r2SCAN+rVV10 run on GdIn6GaSe20 (No. 4) finished: density = 5.26 g/cm3, ΔE vs. competing phases = 77 meV/atom, E_coh = 3.30 eV atom⁻¹